First-principles data

When an O atom (of a hydroxyl; neighbours Zn at 1.97 Å (which has 4 O), In at 2.17 Å (6 O), In at 2.60 Å (6 O); H at 0.975 Å; 0.98 Å from the defect) at interstitial H (charge -1; as a hydroxyl; nearest metals Zn at 2.4 Å, In at 2.6 Å, Ga at 2.6 Å, In at 2.7 Å and In at 2.9 Å) in amorphous In-Ga-Zn oxide (In:Ga:Zn = 3:1:1) is calculated with HSE06 on r2SCAN geometries (remark: such values missed their lab check; a learned potential made the glass; metals trap two of the electrons, and in HSE06 such forms are almost never as stable as charge +1; includes a lasting rearrangement of the glass), the ¹⁷O quadrupole coupling constant (C_Q) is -5.22 MHz and the quadrupolar asymmetry parameter ηQ is 0.26. When an O atom (bonded to 3 Ga; 2.59 Å from the defect) at an O vacancy holding one H (charge +1; as H on metal; the missing O was bonded to 3 Ga; nearest metals Ga at 1.8 Å, Ga at 2.2 Å, Ga at 2.3 Å, Ga at 3.1 Å and Ga at 3.6 Å) in amorphous Ga2O3 is calculated with LAK on r2SCAN geometries (remark: such values missed their lab check; a learned potential made the glass), the ¹⁷O quadrupole coupling constant (C_Q) is 6.03 MHz. When an O atom (bonded to 1 In, 1 Ga and 2 Zn; 2.94 Å from the defect) at interstitial H (charge +1; as a hydroxyl; nearest metals In at 2.5 Å, Ga at 2.5 Å, In at 2.6 Å, In at 2.7 Å and Zn at 2.8 Å) in amorphous phase of In-Ga-Zn-O with 3:1:2 cation stoichiometry is calculated with HSE06 on r2SCAN geometries (remark: such values missed their lab check; a learned potential made the glass), the ¹⁷O quadrupole coupling constant (C_Q) is -3.05 MHz. We ran r2SCAN with semicore states on an O atom (bonded to 1 In and 3 Ga at 1.86 to 2.39 Å) in indium gallium oxide (amorphous, 1 In per 2 Ga) (defect-free, quenched sample 7) (remark: such values missed their lab check; a learned potential made the glass) and found that its ¹⁷O quadrupole coupling constant (C_Q) is 3.78 MHz. We ran HSE06 on r2SCAN geometries on an O atom (bonded to 4 Zn; 3.98 Å from the defect) at an O vacancy holding one H (charge +1; as H on metal; the missing O was bonded to 1 Ga and 2 Zn; nearest metals Zn at 1.8 Å, Ga at 1.8 Å, Ga at 2.8 Å, Zn at 2.9 Å and Zn at 3.4 Å) in amorphous phase of In-Ga-Zn-O with 1:3:6 cation stoichiometry (remark: such values missed their lab check; a learned potential made the glass) and found that its ¹⁷O quadrupole coupling constant (C_Q) is 2.82 MHz. When an O atom (neighbours Zn at 1.99 Å (which has 5 O), Zn at 2.01 Å (4 O), Zn at 2.07 Å (4 O), In at 2.09 Å (6 O); 2.42 Å from the defect) at interstitial H (charge -1; as H on metal; nearest metals Zn at 1.6 Å, In at 1.9 Å, Zn at 2.7 Å, Zn at 3.0 Å and Zn at 3.1 Å) in indium zinc oxide (amorphous, 1 In per 3 Zn) is calculated with LAK on r2SCAN geometries (remark: such values missed their lab check; a learned potential made the glass; usually not the lowest form at this charge), the ¹⁷O quadrupole coupling constant (C_Q) is 4.67 MHz and the quadrupolar asymmetry parameter ηQ is 0.48. When an O atom (bonded to 3 Ga; to 2 Ga and 1 Zn without the defect; 2.86 Å from the defect) at an O vacancy (charge 0; the missing O was bonded to 3 Ga; nearest metals Ga at 1.4 Å, Ga at 1.9 Å, Ga at 2.7 Å, Zn at 3.2 Å and Ga at 3.5 Å) in gallium zinc oxide (amorphous, 2 Ga per 1 Zn) is calculated with HSE06 on r2SCAN geometries (remark: such values missed their lab check; a learned potential made the glass), the ¹⁷O quadrupole coupling constant (C_Q) is 5.44 MHz. We ran LAK on r2SCAN geometries on an O atom (of a hydroxyl; neighbours Zn at 1.95 Å (which has 4 O), Zn at 2.03 Å (4 O); H at 0.967 Å; 0.97 Å from the defect) at interstitial H (charge -1; as a hydroxyl; nearest metals Zn at 2.5 Å, Zn at 2.5 Å, Zn at 3.3 Å, Zn at 3.4 Å and Zn at 3.6 Å) in amorphous Ga-Zn oxide (Ga:Zn = 1:5) (remark: such values missed their lab check; a learned potential made the glass; it may ionize in a larger cell; metals trap two of the electrons, and in HSE06 such forms are almost never as stable as charge +1; the sign means little, as η is near 1) and found that its ¹⁷O quadrupole coupling constant (C_Q) is -6.99 MHz and its quadrupolar asymmetry parameter ηQ is 0.99. We ran HSE06 on r2SCAN geometries on an O atom (bonded to 1 Ga and 2 Zn; 3.00 Å from the defect) at an O vacancy holding one H (charge +1; as H on metal; the missing O was bonded to 1 Ga and 2 Zn; nearest metals Ga at 1.7 Å, Zn at 2.0 Å, Zn at 2.1 Å, Ga at 3.0 Å and Zn at 3.4 Å) in gallium zinc oxide (amorphous, 1 Ga per 2 Zn) (remark: such values missed their lab check; a learned potential made the glass) and found that its ¹⁷O quadrupole coupling constant (C_Q) is 4.06 MHz. When an O atom (bonded to 3 In and 1 Zn; 3.08 Å from the defect) at an O vacancy holding two H (charge +2; as one H on metal and a hydroxyl; the missing O was bonded to 1 In and 2 Zn; nearest metals Zn at 1.7 Å, In at 2.1 Å, Zn at 2.5 Å, In at 3.4 Å and In at 3.5 Å) in indium zinc oxide (amorphous, 2 In per 1 Zn) is calculated with DFT (r2SCAN) (remark: such values missed their lab check; a learned potential made the glass; the sign means little, as η is near 1), the ¹⁷O quadrupole coupling constant (C_Q) is 2.74 MHz and the quadrupolar asymmetry parameter ηQ is 0.90. We ran DFT (r2SCAN) on an O atom (bonded to 1 Ga and 2 Zn; 3.21 Å from the defect) at an O vacancy (charge +2; the missing O was bonded to 3 Ga; nearest metals Ga at 1.9 Å, Ga at 2.1 Å, Ga at 2.4 Å, Ga at 3.3 Å and Ga at 3.3 Å) in amorphous phase of In-Ga-Zn-O with 1:3:2 cation stoichiometry (remark: such values missed their lab check; a learned potential made the glass; includes a lasting rearrangement of the glass) and found that its ¹⁷O quadrupole coupling constant (C_Q) is 4.84 MHz and its quadrupolar asymmetry parameter ηQ is 0.66. When an O atom (bonded to 1 In, 1 Ga and 1 Zn at 1.84 to 2.07 Å) in amorphous phase of In-Ga-Zn-O with 1:4:1 cation stoichiometry (defect-free, quenched sample 6) is calculated with LAK on r2SCAN geometries (remark: such values missed their lab check; a learned potential made the glass; the sign means little, as η is near 1), the ¹⁷O quadrupole coupling constant (C_Q) is 5.22 MHz. When an O atom (bonded to 3 In and 1 Ga; 2.77 Å from the defect) at an O vacancy holding one H (charge -1; as H on metal; the missing O was bonded to 3 In and 1 Ga; nearest metals In at 2.1 Å, In at 2.2 Å, Ga at 2.5 Å, In at 2.7 Å and In at 3.6 Å) in indium gallium oxide (amorphous, 3 In per 1 Ga) is calculated with HSE06 on r2SCAN geometries (remark: such values missed their lab check; a learned potential made the glass; it may ionize in a larger cell; metals trap two of the electrons, and in HSE06 such forms are almost never as stable as charge +1), the ¹⁷O quadrupole coupling constant (C_Q) is 3.98 MHz. We ran DFT (r2SCAN) on an O atom (bonded to 1 In and 2 Ga; 2.97 Å from the defect) at an O vacancy (charge 0; the missing O was bonded to 3 Ga; nearest metals Ga at 1.5 Å, Ga at 1.6 Å, Ga at 2.4 Å, In at 3.4 Å and Ga at 3.4 Å) in amorphous In-Ga oxide (In:Ga = 1:1) (remark: such values missed their lab check; a learned potential made the glass) and found that its ¹⁷O quadrupole coupling constant (C_Q) is 5.40 MHz and its quadrupolar asymmetry parameter ηQ is 0.72. When an O atom (bonded to 2 Ga and 1 Zn; 2.63 Å from the defect) (the lower in coupling of 2 such) at an O vacancy with one H 3.7 Å away (charge -1; as H on metal; the missing O was bonded to 2 Ga and 1 Zn; the metals nearest to the vacant site are Zn at 1.4 Å, In at 1.9 Å, Zn at 2.3 Å, Ga at 3.0 Å and Zn at 3.3 Å) in amorphous phase of In-Ga-Zn-O with 1:1:2 cation stoichiometry is calculated with HSE06 on r2SCAN geometries (remark: such values missed their lab check; a learned potential made the glass; metals trap two of the electrons, and in HSE06 such forms are almost never as stable as charge +1), the ¹⁷O quadrupole coupling constant (C_Q) is 5.09 MHz. When an O atom (bonded to 3 In and 1 Ga at 2.07 to 2.13 Å) in amorphous In-Ga-Zn oxide (In:Ga:Zn = 2:3:1) (defect-free, quenched sample 6) is calculated with r2SCAN with semicore states (remark: such values missed their lab check; a learned potential made the glass), the ¹⁷O quadrupole coupling constant (C_Q) is -2.37 MHz. We ran HSE06 on r2SCAN geometries on an O atom (neighbours Ga at 1.86 Å (which has 4 O), Zn at 1.93 Å (4 O), In at 2.13 Å (3 O); 2.64 Å from the defect) at an O vacancy (charge 0; the missing O was bonded to 1 In and 2 Zn; nearest metals Zn at 1.6 Å, Zn at 1.7 Å, In at 1.8 Å, Zn at 2.8 Å and In at 3.0 Å) in amorphous phase of In-Ga-Zn-O with 1:1:4 cation stoichiometry (remark: such values missed their lab check; a learned potential made the glass) and found that its ¹⁷O quadrupole coupling constant (C_Q) is 4.42 MHz and its quadrupolar asymmetry parameter ηQ is 0.73. When an O atom (bonded to 2 In and 1 Ga; 2.80 Å from the defect) at an O vacancy holding one H (charge +1; as H on metal; the missing O was bonded to 1 In, 1 Ga and 1 Zn; nearest metals Ga at 1.9 Å, Zn at 2.2 Å, Zn at 2.7 Å, In at 3.0 Å and Ga at 3.7 Å) in amorphous phase of In-Ga-Zn-O with 2:1:2 cation stoichiometry is calculated with DFT (r2SCAN) (remark: such values missed their lab check; a learned potential made the glass), the ¹⁷O quadrupole coupling constant (C_Q) is 5.66 MHz and the quadrupolar asymmetry parameter ηQ is 0.46. When an O atom (bonded to 1 In and 2 Ga at 1.81 to 2.15 Å) in indium gallium oxide (amorphous, 1 In per 5 Ga) (defect-free, quenched sample 6) is calculated with r2SCAN with semicore states (remark: such values missed their lab check; a learned potential made the glass), the ¹⁷O quadrupole coupling constant (C_Q) is 4.33 MHz. We ran DFT (r2SCAN) on an O atom (bonded to 1 In and 3 Zn; 3.04 Å from the defect) at an O vacancy (charge +2; the missing O was bonded to 2 In and 2 Zn; nearest metals Zn at 2.1 Å, Zn at 2.2 Å, In at 2.3 Å, In at 2.8 Å and In at 3.3 Å) in indium zinc oxide (amorphous, 1 In per 1 Zn) (remark: such values missed their lab check; a learned potential made the glass) and found that its ¹⁷O quadrupole coupling constant (C_Q) is -2.73 MHz and its quadrupolar asymmetry parameter ηQ is 0.72. When an O atom (bonded to 4 Zn; 2.92 Å from the defect) at an O vacancy holding one H (charge -1; as H on metal; the missing O was bonded to 3 In and 2 Zn; nearest metals In at 1.8 Å, Zn at 2.1 Å, In at 2.3 Å, In at 2.8 Å and Zn at 2.9 Å) in amorphous In-Zn oxide (In:Zn = 1:2) is calculated with HSE06 on r2SCAN geometries (remark: such values missed their lab check; a learned potential made the glass; it may ionize in a larger cell; metals trap two of the electrons, and in HSE06 such forms are almost never as stable as charge +1), the ¹⁷O quadrupole coupling constant (C_Q) is 3.00 MHz. When an O atom (bonded to 1 In and 2 Ga at 1.85 to 2.30 Å) in amorphous In-Ga oxide (In:Ga = 2:1) (defect-free, quenched sample 5) is calculated with LAK on r2SCAN geometries (remark: such values missed their lab check; a learned potential made the glass), the ¹⁷O quadrupole coupling constant (C_Q) is 4.69 MHz. When an O atom (bonded to 4 In; 1.82 Å from the defect) at an O vacancy holding two H (charge +2; as one H on metal and a hydroxyl; the missing O was bonded to 3 In; nearest metals In at 2.2 Å, In at 2.3 Å, In at 2.4 Å, In at 3.2 Å and In at 3.2 Å) in amorphous In2O3 is calculated with DFT (r2SCAN) (remark: such values missed their lab check; a learned potential made the glass), the ¹⁷O quadrupole coupling constant (C_Q) is -3.03 MHz and the quadrupolar asymmetry parameter ηQ is 0.41. We ran r2SCAN with semicore states on an O atom (bonded to 2 Ga and 2 Zn at 1.88 to 2.03 Å) in amorphous Ga-Zn oxide (Ga:Zn = 1:1) (defect-free, quenched sample 3) (remark: such values missed their lab check; a learned potential made the glass) and found that its ¹⁷O quadrupole coupling constant (C_Q) is 1.48 MHz. When an O atom (bonded to 4 In at 2.18 to 2.38 Å) in indium zinc oxide (amorphous, 5 In per 1 Zn) (defect-free, quenched sample 6) is calculated with r2SCAN with semicore states (remark: such values missed their lab check; a learned potential made the glass), the ¹⁷O quadrupole coupling constant (C_Q) is -1.95 MHz. We ran DFT (r2SCAN) on an O atom (bonded to 2 Ga; to 3 Ga without the defect; 3.92 Å from the defect) at an O vacancy holding one H (charge -1; as H on metal; the missing O was bonded to 2 Ga and 2 Zn; nearest metals Zn at 1.6 Å, Ga at 1.8 Å, Ga at 2.1 Å, Zn at 2.2 Å and Ga at 3.2 Å) in gallium zinc oxide (amorphous, 5 Ga per 1 Zn) (remark: such values missed their lab check; a learned potential made the glass; metals trap two of the electrons; the sign means little, as η is near 1) and found that its ¹⁷O quadrupole coupling constant (C_Q) is -5.53 MHz and its quadrupolar asymmetry parameter ηQ is 0.93. When an O atom (bonded to 1 In and 3 Zn; 2.32 Å from the defect) at an O vacancy with one H 2.7 Å away (charge -1; as H on metal; the missing O was bonded to 1 In and 3 Zn; the metals nearest to the vacant site are In at 1.4 Å, Zn at 2.2 Å, Zn at 2.4 Å, Zn at 3.0 Å and In at 3.2 Å) in amorphous InGaZnO4 is calculated with LAK on r2SCAN geometries (remark: such values missed their lab check; a learned potential made the glass; metals trap two of the electrons, and in HSE06 such forms are almost never as stable as charge +1; includes a lasting rearrangement of the glass), the ¹⁷O quadrupole coupling constant (C_Q) is -2.38 MHz. When an O atom (bonded to 1 In, 1 Ga and 1 Zn; 2.80 Å from the defect) at an O vacancy (charge +2; the missing O was bonded to 2 In and 2 Zn; nearest metals In at 2.3 Å, In at 2.6 Å, Zn at 2.7 Å, Zn at 3.0 Å and Zn at 3.1 Å) in amorphous In-Ga-Zn oxide (In:Ga:Zn = 2:1:3) is calculated with LAK on r2SCAN geometries (remark: such values missed their lab check; a learned potential made the glass), the ¹⁷O quadrupole coupling constant (C_Q) is 5.00 MHz. We ran DFT (r2SCAN) on an O atom (bonded to 3 In and 1 Zn; 3.93 Å from the defect) at interstitial H (charge -1; as a hydroxyl; nearest metals Zn at 2.5 Å, In at 2.5 Å, In at 2.7 Å, In at 2.8 Å and In at 3.0 Å) in amorphous In-Ga-Zn oxide (In:Ga:Zn = 4:1:1) (remark: such values missed their lab check; a learned potential made the glass; metals trap two of the electrons, and in HSE06 such forms are almost never as stable as charge +1; includes a lasting rearrangement of the glass) and found that its ¹⁷O quadrupole coupling constant (C_Q) is 2.52 MHz and its quadrupolar asymmetry parameter ηQ is 0.87. We ran LAK on r2SCAN geometries on an O atom (bonded to 2 In and 1 Zn; 2.66 Å from the defect) at an O vacancy (charge +2; the missing O was bonded to 2 In and 2 Zn; nearest metals Zn at 2.1 Å, In at 2.2 Å, In at 2.6 Å, Zn at 2.8 Å and Zn at 3.1 Å) in amorphous In-Ga-Zn oxide (In:Ga:Zn = 5:1:6) (remark: such values missed their lab check; a learned potential made the glass) and found that its ¹⁷O quadrupole coupling constant (C_Q) is 4.54 MHz.